BaSrO₄ (C2/m) by MACE-MPA-0 (machine-learned potential) -> atomic volume 16.1 Å³/atom